Calculated properties

| compound | symmetry | case | method | remark | transition level above valence band (+3/+1) [eV] | transition level below conduction band (+3/+1) [eV] | transition level above valence band (+1/-1) [eV] | transition level below conduction band (+1/-1) [eV] |
|---|---|---|---|---|---|---|---|---|
| HfO₂ | Pca2₁ | Al at an interstitial site | hybrid DFT (HSE06) | a lower state may be missing; the host's gap may be too narrow; this method missed its lab check | 4.58 | 1.49 | 5.06 | 1.01 |